DFT results

* Ca2Pd4Ge3 in Cmce: DFT (r2SCAN) states at the Fermi level 0.42 per eV per atom